| Crystal | Method | Remark | Energy change on moving the defect from bulk TiN to the boundary (negative if energetically favourable) [eV] |
|---|---|---|---|
| diffusion of the O interstitial or interstitialcy along the Σ13 (510)[001] symmetric tilt grain boundary in rock-salt TiN | DFT-PBEsol | not checked against measurements | -5.86 |